Calculated properties

With r2SCAN with semicore states, we obtain for an O atom (bonded to 2 In and 2 Ga at 1.89 to 2.31 Å) in InGaZnO4 (amorphous) (quenched structure 2, no defects) (remark: such values missed their lab check; a learned potential made the glass) a ¹⁷O quadrupolar coupling constant C_Q of -2.37 MHz.